DFT results

We ran DFT (LDA) on VCo (Pm-3m) and found that its orbital moment of the most magnetic element is 0.038 μB.
When ZnPd2Co (P4mm) ((001) biaxial strain, ε = +0.75%) is calculated with DFT-PBEsol, the orbital moment of the most magnetic element is 0.088 μB, the energy relative to the unstrained cell is 0.497 meV/atom and the mean in-plane stress, positive in tension is 0.747 GPa.
When NiCoRhV (Pmmm) (with the lattice vectors of VRhCoPt) is calculated with DFT-PBEsol (remark: doubtful), the orbital moment of the most magnetic element is 0.065 μB.
When PdCo (R-3m) (at 9 GPa) is calculated with DFT-PBEsol, the orbital moment of the most magnetic element is 0.094 μB.
We ran DFT-r2SCAN on Al3Cr (I4/mmm) (-1% uniaxial deformation along [001]) (remark: not the ground state; doubtful) and found that its orbital moment of the most magnetic element is -0.004 μB, its energy relative to the unstrained cell is 0.826 meV/atom and its uniaxial stress, positive in tension is -1.821 GPa.
We ran DFT (LDA) on MnFe2Si (Fm-3m) (+2% biaxial strain in the (001) plane) and found that its orbital moment of the most magnetic element is 0.020 μB, its energy relative to the unstrained cell is 3.286 meV/atom and its mean in-plane stress, positive in tension is 4.332 GPa.
We ran DFT-PBEsol on Mn2CoNi (Cmmm) and found that its orbital moment of the most magnetic element is 0.009 μB.
When PtCo6Rh (P-6m2) is calculated with DFT (LDA), the orbital moment of the most magnetic element is 0.064 μB, the Poisson's ratio (Hill average) is 0.311, the longitudinal speed of sound in a polycrystal is 5.776 km/s, the transverse speed of sound in a polycrystal is 3.022 km/s and the elastic Debye temperature is 450.5 K.
We ran DFT-r2SCAN on CoTa (Pm-3m) ((001) biaxial strain, ε = -2%) (remark: not the ground state; doubtful) and found that its orbital moment of the most magnetic element is 0.093 μB, its energy relative to the unstrained cell is 12.20 meV/atom and its mean in-plane stress, positive in tension is -7.004 GPa.
We ran DFT (LDA) on CoRhMnGe (F-43m) (uniaxial ε_[111] = +2%, ε⊥ = 0) and found that its orbital moment of the most magnetic element is 0.019 μB, its energy relative to the unstrained cell is 5.369 meV/atom and its uniaxial stress, positive in tension is 6.901 GPa.
When ZnFeMnMo (F-43m) is calculated with DFT (LDA), the orbital moment of the most magnetic element is 0.020 μB.
We ran rVV10 on Fe4CuV5 (P4/mmm) and found that its orbital moment of the most magnetic element is 0.009 μB, its Poisson's ratio (Hill average) is 0.356, its longitudinal speed of sound in a polycrystal is 6.304 km/s, its transverse speed of sound in a polycrystal is 2.978 km/s and its elastic Debye temperature is 433.2 K.
When AlCoRuW (Pmmm) is calculated with BEEF-vdW, the orbital moment of the most magnetic element is 0.115 μB.
When CoNi (Pmma) (at 10 GPa) is calculated with DFT-PBEsol, the orbital moment of the most magnetic element is 0.065 μB.
We ran DFT (LDA) on WMn2Al (P4/mmm) (on the lattice of WMn2In) and found that its orbital moment of the most magnetic element is 0.032 μB.
When CrVNbN3 (I4mm) (on the lattice of CrTiNbN3) is calculated with DFT-r2SCAN (remark: doubtful), the orbital moment of the most magnetic element is -0.023 μB.
We ran DFT (LDA) on CoMn (Pm-3m) (+4.5% uniaxial deformation along [001]) and found that its orbital moment of the most magnetic element is 0.031 μB, its energy relative to the unstrained cell is 13.42 meV/atom and its uniaxial stress, positive in tension is 8.653 GPa.
When NiCo2Fe (I4/mmm) (with the lattice vectors of FePt2Ni) is calculated with DFT-PBEsol, the orbital moment of the most magnetic element is 0.064 μB.
When RhPd2Fe (I-4m2) is calculated with DFT-PBEsol, the orbital moment of the most magnetic element is 0.059 μB.
When Ni2PtMn (P4/mmm) is calculated with WC, the orbital moment of the most magnetic element is 0.077 μB.
When MnRu2 (P-3m1) (with the lattice vectors of Fe2Mn) is calculated with DFT-PBEsol, the orbital moment of the most magnetic element is 0.018 μB.
We ran DFT-PBEsol on Heusler-type Mn3Si (uniaxial ε_[111] = +1%, ε⊥ = 0) (remark: doubtful) and found that its orbital moment of the most magnetic element is 0.012 μB, its energy relative to the unstrained cell is 1.188 meV/atom and its uniaxial stress, positive in tension is 4.017 GPa.
We ran DFT-PBEsol on NiFe3 (Immm) (with the lattice vectors of Fe3Pt) and found that its orbital moment of the most magnetic element is 0.056 μB.
We ran DFT-PBEsol on ZnFe2Si (P4/mmm) (+4.5% uniaxial deformation along [001]) and found that its orbital moment of the most magnetic element is 0.032 μB, its energy relative to the unstrained cell is 10.04 meV/atom and its uniaxial stress, positive in tension is 6.130 GPa.
We ran DFT-PBEsol on CoCu (P-3m1) and found that its orbital moment of the most magnetic element is 0.073 μB, its Poisson's ratio (Hill average) is 0.318, its longitudinal speed of sound in a polycrystal is 5.726 km/s, its transverse speed of sound in a polycrystal is 2.958 km/s and its elastic Debye temperature is 445.5 K.
We ran WC on AlPtCoTi (F-43m) (+2.4% uniaxial deformation along [001]) and found that its orbital moment of the most magnetic element is 0.024 μB, its energy relative to the unstrained cell is -1.046 meV/atom and its uniaxial stress, positive in tension is -0.875 GPa.
We ran DFT-PBEsol on Fe3Al (Fm-3m) (+2% biaxial strain in the (111) plane, other dimensions held) and found that its orbital moment of the most magnetic element is 0.059 μB, its energy relative to the unstrained cell is 12.32 meV/atom and its mean in-plane stress, positive in tension is 8.798 GPa.
We ran DFT-PBEsol on B2 PdMn ((001) biaxial strain, ε = -2.4%) (remark: not the ground state) and found that its orbital moment of the most magnetic element is 0.008 μB and its mean in-plane stress, positive in tension is 1.266 GPa.